compound & case & method & remark & abs(E_vac(top face) − E_vac(bottom face)) [eV] \\
\hline
slab model of the tetragonal ZrO2 (101) surface (P42/nmc, free-standing, 5 cation layers) & Miller indices referred to a 3.6 × 3.6 × 5.2 Å cell, 2 H2O adsorbed per 45 Å² surface cell on each side & PBEsol on r2SCAN+rVV10 geometries & not checked against measurements; sensitive to the arrangement of H & 0.00 \\
a free-standing (100) film of 6 cation layers cut from monoclinic (P21/c) HfO2 & with 2 NH3 taken up on each face per 27 Å² cell & PBEsol on r2SCAN+rVV10 geometries & not checked against measurements; sensitive to the arrangement of H & 0.02 \\
a free-standing (-111) film of 5 cation layers cut from monoclinic (P21/c) Hf0.5Zr0.5O2 & Hf and Zr in alternate planes, with 2 H2O taken up on each face per 44 Å² cell & PBEsol on r2SCAN+rVV10 geometries & not checked against measurements; sensitive to the arrangement of H & 0.05 \\